PET-OMat-S (machine-learned potential) run on MnAlSn in Pnma, orthorhombic, -0.8% biaxial strain in the (001) plane finished: E_strained − E_unstrained = 0.550 meV atom⁻¹, average in-plane stress (σxx + σyy)/2 (tensile > 0) = -0.686 GPa
HISS run on KGaSe2 in I4/mcm, on the lattice of KGaPo2 finished: calculated direct gap Eg,dir = 2.606 eV
r2SCAN run on BaPdO3 in C2/m finished: minimum nearest-neighbour distance for Pd = 2.008 Å
r2SCAN run on CrIr3 in Pm-3m, cubic finished: ΔHf = -0.2 eV atom⁻¹
PBEsol run on TlAlCl2F4 in C2/m (remark: doubtful) finished: hole effective mass mh* harmonically averaged over directions = 1.229 mₑ
r2SCAN run on Rb2CaThO4 in P2/m, monoclinic, +3.6% biaxial strain in the (010) plane, other dimensions held finished: calculated Eg = 3.4 eV
HSE06 run on Ba2ZnCd in Fm-3m finished: ΔHf = -0.2 eV atom⁻¹
B1WC run on InGa3P3As in Amm2, +1% uniaxial strain along [001], other dimensions held finished: calculated Eg = 1.7 eV
PBEsol run on NaIn2I3 in Immm, orthorhombic, -3% biaxial strain in the (010) plane finished: calculated direct gap Eg,dir = 1.510 eV
HISS+SOC run on KCdSbCl6 in P312, trigonal, -1% biaxial strain in the (0001) plane (remark: without LO-TO splitting) finished: highest Γ-point phonon frequency = 259 cm⁻¹
WC run on CoPtNi2N in P4/mmm, tetragonal (remark: not the ground state) finished: net magnetic moment μ = 0.0 μ_B/atom
PBEsol run on FrPtH in Cmcm, orthorhombic finished: ΔHf = -0.2 eV atom⁻¹
rev-vdW-DF2 run on CrO in P42/mmc (remark: not the ground state) finished: DOS near EF (about ±0.2 eV) = 0.612 states/eV per atom, average Fermi velocity = 2.664 10⁵ m/s, electron spin polarization in an energy window around EF = 46.34 %, maximum spin magnetic moment on a single atom = 2.935 μ_B
PBE0 run on Ca2SF2 in I4/mmm finished: cell volume per atom = 17 Å³/atom
HISS run on Nb in Cccm finished: calculated Eg = 0.0 eV [experimental value: Nb (Im-3m): band gap = 0 eV (a metal, no gap)]
PBEsol0 run on Mg4ZnS5 in R3m, rhombohedral finished: calculated direct gap Eg,dir = 4.438 eV